Simulation summary

| Formula | Case | Theory | Result |
|---|---|---|---|
| second transition state in the aqueous cleavage of the Ti-N bond of Ti(OH)3-NHTi(OH)3 (a cluster model of the oxidised surface of a nitride of Ti) by HF2⁻ | 3 further explicit waters, etchant at 1 mol/L, a path on which the metal first binds the new group; at this point: Ti-F forms | ωB97M-V/SMD//B3LYP-D4 | Ti–N(leaving group) Wiberg bond index 0.40; WBI of the forming Ti–F bond 0.06 |
| the second intermediate in the aqueous cleavage of the Ti-N bond of TiF3-NH2 (a cluster model of the oxidised surface of a nitride of Ti) by H3PO4 | 3 further explicit waters, etchant at 1 mol/L, a path on which the metal first binds the new group; at this point: with the bond whole and a new group other than water on the metal | ωB97M-V/SMD//B3LYP-D4 | Ti–N(leaving group) Wiberg bond index 0.36; IAO partial charge of the central Ti 1.62 e; leaving-nitrogen IAO charge -0.79 e |